Calculated properties

Q: What does SevenNet-0 (machine-learned potential) give for Ti₄PtZn (C2/m)?
A: The E_f is -0.46 eV atom⁻¹.

Task: estimate the LAK result for monoclinic caesium dihydrogen phosphate (P2₁/m) (remark: doubtful).
Answer: harmonic mean of the directional hole effective masses 5.349 m0